First-principles data

Ti₅Si₃ (pentatitanium trisilicide) in P6₃/mcm, K diffusing by the vacancy mechanism, on Ti's site, paired with a vacancy of Ti
functional: PBEsol on r2SCAN geometries
remark: the same calculation in r2SCAN missed its lab check
diffusion activation energy at constant vacancy concentration: 2.36 eV

Al₃Ru₂ in I4/mmm, Zn diffusing by the vacancy mechanism, on Ru's site, paired with a vacancy of Ru
functional: PBEsol on r2SCAN geometries
remark: the same calculation in r2SCAN missed its lab check; an upper bound
diffusion activation energy at constant vacancy concentration: 2.93 eV

N₂TaTi in I4₁/amd, Mn–vacancy pair moving on the N sublattice, an ordered alloy
functional: optB86b-vdW on r2SCAN geometries
remark: the same calculation in r2SCAN missed its lab check; a lower path may be missing
diffusion activation energy at constant vacancy concentration: 1.59 eV

NiSi in Pnma, Sc migration by the vacancy mechanism, on Ni's site, paired with a vacancy of Ni, axes b < a < c
functional: PBEsol on r2SCAN geometries
remark: the same calculation in r2SCAN missed its lab check; an upper bound
diffusion activation energy at constant vacancy concentration: 1.47 eV

TiSi (titanium monosilicide) in Pnma, Os diffusing by the vacancy mechanism, on Ti's site, paired with a vacancy of Ti, axes b < c < a
functional: optB86b-vdW on r2SCAN geometries
remark: the same calculation in r2SCAN missed its lab check
diffusion activation energy at constant vacancy concentration: 2.70 eV

TiC (titanium carbide) in Fm3̄m, Ge diffusing by the vacancy mechanism, on C's site, paired with a vacancy of C
functional: r2SCAN
remark: this method missed its lab check
diffusion activation energy at constant vacancy concentration: 2.55 eV

Al₃Ni₂ in P3̄m1, Nb diffusing by the vacancy mechanism, on Al's site, paired with a vacancy of Al
functional: RPBE on r2SCAN geometries
remark: the same calculation in r2SCAN missed its lab check; a structure wasn't relaxed in its final electronic state; an upper bound
diffusion activation energy at constant vacancy concentration: 0.50 eV

AlMo₃ in Pm3̄n, Co diffusing by the vacancy mechanism, on Mo's site, paired with a vacancy of Mo
functional: PBEsol on r2SCAN geometries
remark: the same calculation in r2SCAN missed its lab check; an upper bound
diffusion activation energy at constant vacancy concentration: 2.52 eV